Calculated properties

Compound  System  Method  Remark  Result
oxygen vacancy with 2 incorporated hydrogen atoms near the interface of amorphous Al2O3 on amorphous SiO2  5.2 Å into the amorphous Al2O3 from interface 1  HSE  one site in one model; the passivant doesn't stay bonded at the defect; this method missed its lab check  Fermi-contact term A_iso for Al-27, atom of highest spin density, q = +3 499.8 MHz
interstitial H near the SiO2/Al0.25Ga0.75N interfaces on both polar faces  1.5 Å into the amorphous SiO2 from interface 1, the metal face, (0001), of Al0.25Ga0.75N against SiO2, bonded to 1 N at charge +1, bonded to 1 Al at charge -1  HSE  one site in one model; the H stays a proton, with its electrons on the stack's own atoms; this method missed its lab check  Fermi-contact term A_iso for Al-27, atom of highest spin density, q = 0 611.1 MHz
O vacancy with added H near the interface of amorphous Al2O3 on β-Ga2O3(-201)  3.1 Å into the amorphous Al2O3 from interface 1  HSE  one site in one model; the passivant doesn't stay bonded at the defect; this method missed its lab check  Fermi-contact term A_iso for Al-27, atom of highest spin density, q = +2 649.5 MHz